Simulation summary

1. Ti6CuGa (P4/mmm, #123): DFT-r2SCAN magnetic moment 0.7 Bohr magnetons per atom
2. Ca2FeN3 (C2/c, #15): DFT-r2SCAN magnetic moment 0.0 Bohr magnetons per atom